DFT results

| Formula | Symmetry | Case | Method | Remark | Result |
|---|---|---|---|---|---|
| *Al(CH3)2F → *Al(CH3)F + *CH3 on the Al-terminated (110) facet of Al3Ta | - | - | optB88-vdW//rev-vdW-DF2 | the same calculation in rev-vdW-DF2 missed its lab check; the saddle has no imaginary mode on a rigid slab | forward barrier Ea,fwd, referenced to the adsorbed reactant 0.49 eV; TS energy vs. gas-phase reactant -1.05 eV |
| beta-Si3N4 | - | rhenium incorporated on the silicon sublattice, total spin moment of 0 μB in the -3 charge state and 1 μB in the -4 charge state | DD-r2SCAN | one charge is never the lowest (negative U); an unsure charge correction; such values missed their lab check | relaxation energy in charge state -3, from the equilibrium geometry of charge state -4 1.21 eV; S (q = -3, from the q = -4 geometry) 25; effective mode energy in charge state -3, one-dimensional -3/-4 configuration coordinate 44 meV; relaxation energy in charge state -4, from the equilibrium geometry of charge state -3 1.31 eV; S (q = -4, from the q = -3 geometry) 21; effective mode energy in charge state -4, one-dimensional -3/-4 configuration coordinate 56 meV |
| amorphous MoO3 with 4.1 OH per nm² (a model of molybdenum's native oxide) | - | reaction Ru(tmm)(CO)3 → Ru(tmm)(CO)2* + CO (Ru(tmm)(CO)3 = tricarbonyl(trimethylenemethane)ruthenium) at a full inhibitor layer of 3-hexyne (bound by hexyne + H* → C6H11*; 2.7 per nm²), 1.46 nm² cell, gas at 10 Pa | transition-state theory on r2SCAN+rVV10 | not checked against measurements; an unconfirmed saddle; one patch of a glass that a learned potential made; with estimated vibrations | log10 of the net rate per site in s⁻¹ at 150 °C, for this reaction in the absence of competing ones -17.4; log10 of the net rate per site in s⁻¹ at 250 °C, for this reaction in the absence of competing ones -14.2; log10 of the net rate per site in s⁻¹ at 350 °C, for this reaction in the absence of competing ones -11.9 |
| GaN in the flat-layer P6_3/mmc-type hexagonal structure (planarity imposed), 16.7% of cation sites occupied by La | - | +2% biaxial strain relative to the wurtzite phase's (0001) plane, one Ga40La8N48 SQS cell | GGA-PBEsol | not checked against measurements | energy difference from the wurtzite film, E − E_film(wurtzite) 367.0 meV per formula unit |
| gas-phase abstraction Pt(CH3)2(cod) + H → Pt(cyclo[CH2CH2CHCHCH2CHCHCH])(CH3)2 + H2 | - | cod: 1,5-cyclooctadiene | ωB97X-D3(BJ) | - | ΔSr(T = 298 K, P = 1 bar) 31.9 J/(mol K); zero-point energy correction to the reaction enthalpy -10.8 kJ/mol |
| the gas-phase dissociative ionization e⁻ + GaCl2(OCH2CF3) → GaCl2 + OCH2CF3⁺ (rearranged) + 2 e⁻ | - | - | r2SCAN-D4//ωB97X-D3(BJ) | not checked against measurements | 0 K thermochemical threshold energy 11.51 eV |
| an isolated pair of neutral Ne and Ti atoms | - | lowest electronic state found, relative to the separate atoms | scalar-relativistic ωB97M-V | not checked against measurements | interaction potential at an internuclear distance of 2.6 Å 0.225 eV; interaction potential at an internuclear distance of 2.8 Å 0.142 eV |
| Si27C18O45H54 model of organosilicate glass (SiCOH) with a methyl-to-silicon ratio of 2:3 | - | reaction Si-O + HF → Si-F + H-O of one molecule with one Si-O bond, minimum from a search over such bonds | rev-vdW-DF2 on r2SCAN+rVV10 geometries | the same calculation in r2SCAN+rVV10 missed its lab check on reaction energies; the glass is a bond-switching model | ΔE_rxn (vs. free molecule + empty glass, negative = favourable) -0.70 eV |
| α-cristobalite SiO2(101) with 4.9 Q3 silanols (single Si-OH) per nm² | - | reaction O-H* + AlMe3 → O-AlMe2* + CH4 (first ligand exchange), lateral cell area of 1.63 nm² | HSE06-D3(BJ)//r2SCAN+rVV10 | r2SCAN+rVV10 missed its lab check on barriers | energy barrier measured from the adsorbed state 0.51 eV; ETS − E(separated reactants) -0.60 eV; reverse barrier from the adsorbed products 1.98 eV |
| amorphous InGaZnO4 | - | Zn atom (neighbours O at 1.89, 1.89 and 1.98 Å; H at 1.70 Å; nearest metal Ga at 3.12 Å; 1.7 Å from the defect) at interstitial H (charge 0; as H on metal; nearest metals Zn at 1.7 Å, Zn at 1.7 Å, Ga at 3.1 Å, Ga at 3.2 Å and Zn at 3.4 Å) | LAK on r2SCAN geometries | a learned potential made the glass; the structure isn't a minimum in HSE06; the isotropic part lacks core polarization; this form is never the stable one in HSE06 | isotropic HFCC of ⁶⁷Zn -33.4 MHz; smallest-magnitude principal value of the ⁶⁷Zn hyperfine tensor -16.2 MHz; principal ⁶⁷Zn hyperfine coupling constant of intermediate magnitude -38.7 MHz; principal value of A(⁶⁷Zn) with the largest magnitude -45.4 MHz |
| otherwise H-covered Si(001)-2×1 with unrebonded SB steps | - | reaction Br* + H* → HBr(g) (recombinative desorption) at two neighbouring atoms of a step's edge (Si-Br and Ge-H), 4.73 nm² cell | rev-vdW-DF2//r2SCAN+rVV10 | r2SCAN+rVV10 missed its lab check on barriers; a spin crossing wasn't calculated; a state with two lone dangling bonds may have a lower, spin-polarized form; its electronic state is in doubt; no saddle was found | barrier height 2.79 eV |
| an isolated pair of neutral O and In atoms | - | lowest electronic state found, spin-unrestricted | scalar-relativistic r2SCAN | - | 2M_S at R = 1.1 Å 1; 2M_S at R = 1.2 Å 1; 2M_S at R = 1.3 Å 1; 2M_S at R = 1.4 Å 1; 2M_S at R = 1.5 Å 1; 2M_S at R = 1.6 Å 1 |
| Si(100)-(2×1), with one Cl on each dimer atom | - | one impact of a neutral 25 eV Ar atom, incident along the normal, aimed at a point 0.1 Å from the middle of the widest gap between the top atoms, on a line that passes 1.90 Å from Si 1.2 Å below the top and 0.15 Å from Si 2.5 Å below the top, slab at 0 K | r2SCAN molecular dynamics | the slab is thin for this impact; one trajectory, not a mean | total kinetic energy of the atoms remaining at the end of the 568 fs trajectory 2.62 eV; change in potential energy ΔU at the end of the trajectory, t = 568 fs 10.75 eV; heat carried away to the surrounding material via damping during the entire 568 fs simulation 11.68 eV |
| perovskite superlattice with SrTiO3 and CaZrO3 layered parallel to the (110) plane | - | 1:1 cation layers per repeat, no external stress | r2SCAN+rVV10 | not checked against measurements | ΔEf w.r.t. 0.5 SrTiO3 + 0.5 CaZrO3 (both perovskite) 112.7 meV per formula unit |
| the gas-phase reaction PtF2 → PtF + F | - | - | a collision-limit estimate on r2SCAN-D4//PBE0-D3(BJ) with Lindemann falloff | not checked against measurements; spin-orbit coupling is treated only roughly; the program warned about an electronic state | log₁₀ kub (s⁻¹), upper bound at T = 300 °C and p(N2) = 100 Pa -32.3 |
| sinoite (Si2N2O) | - | hydrogen-vacancy pair (H(i)–V(O)), ground-state structure at each charge state q | r²SCAN | not checked against measurements | lowest diagonal component of the elastic dipole tensor in its principal axes, for charge state -1 and a Fermi level at the valence band edge (positive if it swells the crystal) -10.5 eV; intermediate principal value of the elastic dipole tensor (positive = expansive) for charge state -1, Fermi level at the VBM -1.1 eV; elastic dipole tensor, max. principal value (q = -1, EF at VBM, > 0 for expansion) 2.1 eV |
| AsMe3 adsorbed on bare Cu(111) | - | coverage 1.14 per nm², intact | r2SCAN+rVV10 | - | shortest bond from adsorbate As to surface Cu 2.33 Å; largest Δd(As-C) on adsorption -0.019 Å |
| Mo(110) (clean surface) | - | reaction MoO2Cl2 → MoOCl2* + O* at a full inhibitor layer of 1-hexyne (bound by BuCCH → C6H9* + ½ H2; 5.9 per nm²), 1.54 nm² surface unit cell, gas-phase pressure of 10 Pa | transition-state theory on r2SCAN+rVV10 | not checked against measurements; from a constrained structure, not a true saddle; the inhibitors move aside, over an unknown barrier; the top may be a constrained point on the way into the layer; with estimated vibrations | activation energy of the reaction from the adsorbed state, from the local Arrhenius slope at 400 °C 2.47 eV; lg(A/s⁻¹) for the forward reaction of the adsorbed reactant, T = 400 °C 12.2; log10 of the forward rate constant from the adsorbed state (s⁻¹) at 400 °C -6.3; log10 kr (reverse reaction, kr in s⁻¹) at 400 °C -12.3; log10 of the reactive sticking coefficient at 400 °C -20.4 |
| HCl* + O* → Cl* + OH* on Ni2Si(100) (δ phase, Ni termination, cell axes b < a < c) | - | - | harmonic transition-state theory on r2SCAN+rVV10//rev-vdW-DF2 | the same calculation in rev-vdW-DF2 missed its lab check on barriers | log10 of the site-normalized forward rate constant in s⁻¹ at unit coverages, 200 °C 9.4; log10 of the site-normalized forward rate constant in s⁻¹ at unit coverages, 300 °C 9.9; log10 of the site-normalized forward rate constant in s⁻¹ at unit coverages, 400 °C 10.3; log10(k_rev/s⁻¹) at 300 °C, per site at unit coverages 0.9 |
| 4H-SiC | - | nitrogen-arsenic pair (N(i)–As(Si)), 4H host, S = 1/2 center on the quasi-cubic silicon lattice site, net charge +1, near-C1 geometry | HSE | - | N↑ − N↓ summed over all As atoms 0.00 electrons; N↑ − N↓ summed over all C atoms 0.83 electrons; N↑ − N↓ summed over all N atoms 0.08 electrons; N↑ − N↓ summed over all Si atoms 0.10 electrons |
| hydroxylated monoclinic ZrO2 (-111) surface with a bridging OH density of 4.5 nm⁻² | - | reaction C6H11O* + H2O → C6H12O + OH* at a full inhibitor layer of 3-hexyne (bound by hexyne + H* → C6H11*; 3.0 per nm²), 1.33 nm² surface unit cell, gas-phase pressure of 10 Pa | transition-state theory on optB88-vdW//r2SCAN+rVV10 | r2SCAN+rVV10 missed its lab check on layers' densities and losses; the top comes before the co-reactant splits | log10 of the net rate per site in s⁻¹ at 150 °C, for this reaction in the absence of competing ones -5.1; log10 of the net rate per site in s⁻¹ at 250 °C, for this reaction in the absence of competing ones -3.4; log10 of the net rate per site in s⁻¹ at 350 °C, for this reaction in the absence of competing ones -2.7; log10 of the net rate per site in s⁻¹ at 450 °C, for this reaction in the absence of competing ones -2.2 |
| clean TiN(100) | - | reaction Ru(PhEt)(Et-chd) → Ru(PhEt)* + Et-chd* (Ru(PhEt)(Et-chd) = (1-ethyl-1,4-cyclohexadiene)(ethylbenzene)ruthenium) at a full inhibitor layer of butanethiol (bound by BuSH → C4H9S* + ½ H2; 5.6 per nm²), 1.78 nm² surface unit cell, gas-phase pressure of 10 Pa | transition-state theory on r2SCAN+rVV10 | not checked against measurements; from a constrained structure, not a true saddle; its electronic state is in doubt; the final products' energy is unknown; the inhibitors move aside, over an unknown barrier; the reference layer relaxed to a lower form; with estimated vibrations | log10 of the net rate per site in s⁻¹ at 150 °C, for this reaction in the absence of competing ones -96.6; log10 of the net rate per site in s⁻¹ at 250 °C, for this reaction in the absence of competing ones -78.4; log10 of the net rate per site in s⁻¹ at 350 °C, for this reaction in the absence of competing ones -66.0 |
| GaN | - | chromium incorporated on the gallium sublattice, best-case growth conditions for incorporation, μ_Cr = -0.72 eV and μ_Ga = -0.27 eV with the elemental standard states as zero | r2SCAN with HSE06 band edges | an unsure finite-size correction; not checked against measurements | defect formation energy of the +3 charge state for EF at the valence band edge -0.96 eV |
| bare Ru(0001) slab | - | surface Ru atom (bonded to 9 Ru, and to Cl and Mo of the adsorbate; level with the adsorbate-free surface's top heavy atom; one of 2 alike) beside the adsorbed product of the step MoCl4* → MoCl3* + Cl* (earlier: MoCl5 dissociates at its bond to Cl), at a coverage of 0.99/nm² | r2SCAN+rVV10 | the product may have lower forms | shortest Ru–Ru bond 2.56 Å; longest Ru–Ru bond 2.78 Å; substrate–adsorbate bond distance d(Ru–Cl) 2.46 Å; substrate–adsorbate bond distance d(Ru–Mo) 2.86 Å |
| ion-pair process e⁻ + Co(SiCl3)(CO)3 → [Co(SiCl3)(CO)2]⁻ + [CO]⁺ + e⁻ (gas phase) | - | - | ωB97M-V//ωB97X-D3(BJ) | not checked against measurements; the double hybrid and the other functionals disagree | 0 K thermochemical threshold energy 12.74 eV |
| rutile cell of 8 TiO2 formula units in which hafnium replaces 1 of the titanium atoms | - | P1 phase, epitaxially strained in the (101) plane to match SnO2, axes of the ideal rutile parent cell | r2SCAN+rVV10 | this method missed its lab check; for one orientation of the dopants; the cell is polar, so this may be a frozen ferroelectric's response; r2SCAN+rVV10 missed a lab check of how strain shifts anatase's soft mode; undoped rutile TiO2 comes out much too soft | frequency of the soft mode polarized along a 61 cm^-1; ω_soft (E ∥ b) 57 cm^-1; soft-mode frequency (E ∥ c) 87 cm^-1; Δε_soft/ε_ion along a 0.27; soft-mode fraction of the ionic dielectric constant along b 0.29; soft-mode dielectric strength normalised to the sum over all polar phonons (E ∥ c) 0.34 |
| ZrO2:La,Ge (P21/c monoclinic), La on 12.5% and Ge on 6.25% of cation sites, compensating vacancies on 3.12% of O sites | - | σ = 0, single SQS configuration, Zr26La4Ge2O62 | GGA-PBEsol | not checked against measurements | shortest lattice parameter of the pseudocubic cell 5.208 Å; pseudocubic lattice parameter bpc, with apc ≤ bpc ≤ cpc 5.244 Å; max(apc, bpc, cpc) 5.311 Å |
| gaseous OsOF3⁺ | - | triplet, cation of: trifluorooxoosmium | ωB97X-D3(BJ) | - | Os-O internuclear distance 1.633 Å; Os–F interatomic distance (central atom to ligand) 1.808 Å; smallest F–Os–F bond angle 95 °; maximum bond angle θ(F-Os-F) 120 °; smallest F–Os–O bond angle 113 °; widest angle at osmium between Os–F and Os–O bonds 118 ° |
| magnesium- and tin-codoped wurtzite GaN, with 25% and 25% of cation sites occupied, respectively | - | fully relaxed, single Ga24Mg12Sn12N48 SQS, single domain | r2SCAN+rVV10 | this method missed its lab check | piezoelectric modulus d33 6.1 pm/V; piezoelectric modulus d31 -2.8 pm/V; piezoelectric modulus d15 -4.9 pm/V; d33,f with in-plane substrate clamping, along c 4.28 pm/V |
| reaction Ti(N(CH3)2)3Cp(g) + Al(C2H5)3(g) → TiAl(s) + 7 C2H4(g) + 3 HCN(g) + 7/2 H2(g) | - | - | ωB97M(2) with measured sublimation enthalpies and rev-vdW-DF2's formation energy of the solid | the same calculation in ωB97M-V missed its lab check | reaction enthalpy at 298 K 9.62 eV |
| RhSi | P213, #198 | isolated [110] nanowire with a diameter of 1.07 nm, made, periodic Rh23Si23 cell of 46 atoms, current parallel to the wire at 300 K, weighted by atomic-sphere projections | r²SCAN | - | relative contribution of under-coordinated atoms to the ballistic conductance 75.0 % |
| loss of one I atom from adsorbed SiBrI to the surface, forming SiBr* and I*, on Si-terminated MoSi2(112) in the tetragonal phase | - | - | rev-vdW-DF2 | not checked against measurements; the surface itself rearranges | surface reaction energy ΔE, each adsorbate in its own cell -0.29 eV |